DFT results

rhombohedral KZn4P3 (potassium zinc phosphide) [R-3m] by HSE06 => computed smallest valence-to-conduction band gap at the same k-point 1.386 eV
tetragonal ordered In0.5Al0.5P0.75As0.25 [P-4m2], uniaxial [110] strain of +1.5% by PBEsol => lowest zone-center optical phonon frequency (negative if imaginary) 49.40 cm-1
monoclinic Hf2SnSTe5 [Cm] by PBEsol (remark: doubtful: it includes the strain energy of another functional's geometry) => E_form -0.61 eV per atom
cubic PdCuSn2 intermetallic [Fm-3m] by vdW-DF2 => DOS near E_F (about ±0.2 eV) 0.507 states/eV per atom, mean Fermi velocity ⟨v_F⟩ 8.279 10⁵ m/s, elastic stiffness c11 60.62 GPa, elastic stiffness c12 51.94 GPa, elastic stiffness c44 -4.86 GPa
monoclinic ScWN3 (scandium tungsten nitride) [Pm] by PBEsol => CBM effective mass 0.23 m_0
cubic TiAgIn intermetallic [F-43m] by HSE06 => computed bandgap 0.21 eV
tetragonal TaO (tantalum oxide) [P4/nmm] by r2SCAN => mass density 14.24 g/cm³, average nearest-neighbor distance ⟨d_NN⟩ 2.192 Å, cell parameter a 2.856 Å, unit cell dimension c 5.632 Å, mean distance between the tantalum site and the 6 closest atoms 2.338 Å
3R-WS2 [R3m], +2.4% biaxial strain in the (0001) plane, other dimensions held by PET-MAD-S 1.6+D3(BJ) (machine-learned potential) => E(ε) − E(0) 20.52 meV per atom, half-trace of the in-plane stress tensor (compression negative) 7.575 GPa
trigonal ordered Mg0.25Cd0.75Te [P3m1], under uniaxial strain of +2% in the [1-100] direction, other dimensions fixed by HSE06 (remark: without LO-TO splitting) => ω_max(Γ) 252 cm-1
trigonal NiCuAs2 (nickel copper arsenide) [P-3m1] by HSE06 => V/N 15.1 Å³ per atom
tetragonal MoVC (molybdenum vanadium carbide) [I-42d] by r²SCAN+SOC => DOS near E_F (about ±0.4 eV) 0.692 states/eV per atom
tetragonal Sr4Bi2O (strontium bismuth oxide) [I4/mmm], keeping the Ca4Bi2O lattice by r2SCAN => computed smallest valence-to-conduction band gap at the same k-point 1.096 eV
Zr2AlC [R3m] by HSE03 => DOS near E_F (about ±0.4 eV) 0.326 states/eV per atom
rhombohedral Mg2CdHg4S7 (magnesium cadmium mercury sulfide) [R3m] by r²SCAN-L => computed bandgap 0.40 eV
trigonal HfSn3S3Se5 [P3m1] by SCAN => CBM effective mass 0.47 m_0
tetragonal MoRh2Al intermetallic [P4/mmm] by HSE06 => lowest zone-center optical phonon frequency (negative if imaginary) 145.5 cm-1
NiSn [P63/mmc] by BLYP (remark: without LO-TO splitting) => ω_max(Γ) 202 cm-1
BaSrInAsO6 [F-43m] by PBEsol => lowest zone-center optical phonon frequency (negative if imaginary) -116.5 cm-1
tetragonal AgInSn intermetallic [I4mm] by HSE06 => V/N 23.2 Å³ per atom
TiTa3Si2 [Fmm2] by r²SCAN+SOC => E_form -0.66 eV per atom
omega-phase Ti, uniaxial [1-100] strain of -1.2% by HSE06 (remark: without LO-TO splitting) => ω_max(Γ) 252 cm-1
SbSO [I4/mmm], +2% uniaxial strain along [110], other dimensions held by HSE06 (remark: without LO-TO splitting) => ω_max(Γ) 536 cm-1
cubic TiRuRhMg intermetallic [F-43m] by r²SCAN-L => DOS near E_F (about ±0.2 eV) 0.629 states/eV per atom, mean Fermi velocity ⟨v_F⟩ 4.766 10⁵ m/s
CsNa2As [R-3m] by PBEsol (remark: without LO-TO splitting) => ω_max(Γ) 197 cm-1